Simulation summary

| formula | system | method | remark | core-level Ga 2p3/2 binding-energy shift (relative to the substrate's own line) [eV] |
|---|---|---|---|---|
| bare a-InGaZnO$_{4}$ surface | surface Ga atom (bonded to H and 3 O; 1.8 Å below the adsorbate-free surface's top heavy atom) beside reacted SiH4 (split into SiH3 (on O) and H (on Ga)), adsorbed at an areal density of 0.86/nm² | PBEsol ΔSCF on r2SCAN+rVV10 geometries | its lab check passed, but had no case like this; one small patch, and a learned potential made the glass; other products may be lower | 0.05 |